When a Zr atom (bonded to 4 Cl, and to 2 F of the surface) of intact adsorbed ZrCl4 on AlN(0001), with three F for every four top Al atoms (coverage 1.00 per nm²) is calculated with PBEsol ΔSCF on r²SCAN+rVV10 geometries (remark: its lab check passed, but had no case like this; the slab has an unscreened polarization field; the slab's own field lowers the top's lines by roughly 0.55 eV against the substrate's; its calibration, in a metal, may not carry over; a bond of the surface opens; less sure for a transition metal in a compound), the core-level Zr 3d5/2 binding energy (from the vacuum level of the adsorbate-free surface, calibrated to one measured line) is 188.75 eV.

We ran HSE06-D3(BJ)//r²SCAN+rVV10 on the reaction Al* + B(CH3)3(g) → [1 B in Al's place]* + Al(CH3)3(g) at a top Al atom (originally bonded to 3 O) on clean (0001) facet of α-Al2O3 (surface unit cell of 1.37 nm²) (remark: not checked against measurements) and found that its reaction energy of the conversion is 1.02 eV.

When 4H-SiC(0001) with one H on each top Si atom, after adsorbing 6.1 HF per nm² (surface unit cell of 0.98 nm²) is calculated with RPBE//r²SCAN+rVV10 (remark: a rebuilt layer, which a real surface needn't reach; on the hexagonally stacked one of this polytype's two terraces; r2SCAN+rVV10 missed its lab check on level shifts), the shift of the vacuum level from the unmodified surface (against the potential deep in the slab) is 0.58 eV.

When a Zn atom (bonded to 4 O; 3.80 Å from the defect) at an O vacancy with one H 3.5 Å away (charge -1; as H on metal; the missing O was bonded to 1 In and 2 Ga; the metals nearest to the vacant site are In at 1.5 Å, Ga at 1.7 Å, In at 2.6 Å, Ga at 2.9 Å and Ga at 3.2 Å) in amorphous In-Ga-Zn-O (In:Ga:Zn = 1:2:1) is calculated with DFT-r2SCAN (remark: not checked against measurements; a learned potential made the glass; metals trap two of the electrons, and in HSE06 such forms are almost never as stable as charge +1; without the cell's charged background, about 0.2 eV higher per unit of positive charge; with the core hole its sign may differ), the initial-state Zn 1s binding-energy shift (relative to its element's mean in the defect-free film) is -0.18 eV and the initial-state Zn 1s binding-energy shift (relative to the same atom without the defect) is -0.31 eV.

When vanadium (V, which isn't a vacancy) on Al's site in ScAl7N8 (space group Cm) (an ordered alloy, on the 2a site with 4 N neighbours at a mean 1.91 Å) is calculated with DD-RSH-CAM, the distance from the V atom to its nearest neighbour, N (charge -1) is 2.03 Å, the displacement of the V atom from the lattice site (charge -1) is 0.11 Å, the distance from the V atom to its nearest neighbour, N (charge -2) is 2.12 Å and the displacement of the V atom from the lattice site (charge -2) is 0.14 Å.

We ran B3LYP-D4/C-PCM on the transition state in the aqueous oxidation of the Ge-Ge bond of GeH2(GeH3)-GeH3 (a cluster model of germanium) by H2O2 (6 further explicit waters, etchant at 1 mol/L, one-step oxidation; at this point: 2 Ge-O bonds form, Ge-Ge breaks and O-O breaks) and found that its Ge-Ge distance (bond to the leaving group) is 2.541 Å, its magnitude of the imaginary frequency is 546 cm-1, its Ge-O distance (forming bond) is 2.191 Å and its angle between the forming bond and the bond to the leaving group is 67 degrees.

When Ir substituting for Ga in GaAs (global-minimum configuration found for each charge state) is calculated with DD-r²SCAN (remark: the spin is unsure), the isotropic principal value of the elastic dipole (positive if it expands the crystal) (charge -1, Fermi level at the valence band top) is -0.3 eV.

We ran HSE06 (relaxed in HSE06) on F_O in amorphous In-Ga-Zn-O (In:Ga:Zn = 1:1:4) (averaged across sites) (remark: a learned potential made the glass; not checked against measurements; the sites that gave a value needn't be typical) and found that its Fermi level, counted upwards from the conduction band minimum, at which the ion takes two electrons and parts into a neutral O vacancy and a distant ion (charge +1) is 0.51 eV.

We ran DFT-r2SCAN on a Cu–Si defect pair (Cu_Zn–Si_Zn) in ZnO (charge +2, C1 symmetry, local vibrational mode: the 2nd highest of 4) (remark: its lab check passed, but had no case like this) and found that its isotope shift of the harmonic wavenumber (³⁰Si in place of ²⁸Si at the defect's Si) is -12.1 cm-1.

When a Zn atom (with a share of the trapped electrons; neighbours O at 2.03 and 2.06 Å; H at 1.72 Å; nearest metal Zn at 2.42 Å; 1.52 Å from the defect) at an O vacancy with one H 2.4 Å away (charge -1; as H on metal; the missing O was bonded to 1 In, 1 Ga and 2 Zn; the metals nearest to the vacant site are Zn at 1.5 Å, Zn at 1.6 Å, In at 2.0 Å, Ga at 3.0 Å and Ga at 3.6 Å) in amorphous In-Ga-Zn-O (In:Ga:Zn = 1:1:2) is calculated with LAK ΔSCF on r²SCAN geometries (remark: not checked against measurements; a learned potential made the glass; it may ionize in a larger cell; metals trap two of the electrons, and in HSE06 such forms are almost never as stable as charge +1; includes a lasting rearrangement of the glass; without the cell's charged background, about 0.2 eV higher per unit of positive charge), the core-level Zn 2p binding-energy shift (relative to its element's mean in the defect-free film) is -0.03 eV.

When a Ge dangling bond (backed by two Si and one Ge) near the interface of SiO2 on relaxed Si0.75Ge0.25(001) (0.9 Å into the Si0.75Ge0.25 from interface 1, total charge 0, reaction: Ge• + H2O → Ge-OH + H) is calculated with HISS + transition-state theory with a kT/h prefactor (remark: one path at one site in one model; the released atom ends up bonded, not free; an end point may not be fully relaxed; not checked against measurements), the log10 of the zero-point-corrected forward rate per second (at 125 °C) is 3.5, the log10 of the zero-point-corrected forward rate per second (at 400 °C) is 7.5, the log10 of the zero-point-corrected reverse rate per second (at 125 °C) is 3.3 and the log10 of the zero-point-corrected reverse rate per second (at 400 °C) is 7.5.

We ran r²SCAN ΔSCF on r²SCAN+rVV10 geometries on a C atom (in C2H3O2; bonded to 2 O and C) of the adsorbed product of the step OH* + AcOH → OAc* + H2O on β-phase Ga2O3 (010) facet with a hydroxyl layer of 5.8 terminally bound and 5.8 bridge-bonded OH per nm² (surface coverage 0.73 nm⁻²) (remark: not checked against measurements; the product may have lower forms; less sure, as electrons probably drifted into a level that the hole pulls down) and found that its core-level C 1s binding-energy shift (relative to C bonded to 2 O and C in gaseous AcOH) is -1.43 eV and its final-state (screening) part of the C 1s shift (relative to C bonded to 2 O and C in gaseous AcOH) is -1.66 eV.

When an Al–N defect pair (Al_Hf–N_O) in o-HfO2 (space group Pca21) (charge +3, at a 3-fold site of O, C1 symmetry, local vibrational mode: the highest of 2) is calculated with RPBE at r²SCAN's lattice (remark: its lab check passed, but had no case like this), the harmonic wavenumber is 1117 cm-1.

When the Fe interstitial in InN (charge state +2, 4 unpaired electrons) is calculated with DFT-PBEsol, the distance from Fe to N (the 3 nearest N) is 1.95 Å, the distance from Fe to In (the 3 nearest In) is 2.59 Å and the distance from Fe to In (the 4th to 6th nearest In) is 2.80 Å.

We ran binary-encounter-Bethe (BEB) theory on Hartree-Fock orbitals with an ωB97M-V threshold on gaseous V(SiMe3)Cl3 (name: trichloro(trimethylsilyl)vanadium) (remark: not checked against measurements) and found that its electron-impact ionization rate coefficient (Maxwellian electrons, kT = 2 eV) is 3.9e-16 m³/s, its electron-impact ionization rate coefficient (Maxwellian electrons, kT = 3 eV) is 3.6e-15 m³/s, its electron-impact ionization rate coefficient (Maxwellian electrons, kT = 5 eV) is 2.7e-14 m³/s and its electron-impact ionization rate coefficient (Maxwellian electrons, kT = 10 eV) is 1.5e-13 m³/s.

When H at a vacancy trap on the Ti sublattice of TiTaN2 (space group I41/amd) (1 N neighboring H, with off-lattice displacement of host N) is calculated with DFT-r2SCAN (remark: the real crystal is probably full of vacancies, unlike this ideal one; rough, from a coarse k-mesh), the relaxation volume is -1.8 Å³.